When SmScO3 (Pnma) is calculated with r2SCAN, the K0 is 177 GPa. When MgTiB4 (P6/mmm) is calculated with r2SCAN, the K0 is 193 GPa.